HSE06@PBE predicts that WMoO6 (space group #11) has a computed minimum direct band gap of 3.532 eV.
DFT-PBE predicts that TaNbN2 (space group P-3m1) (P-3m1 order with 12% unlike pairs) (remark: doubtful: it includes the strain energy of another functional's geometry) has an E − E(P-3m1 order, 25% unlike pairs) of 1.455 meV/atom.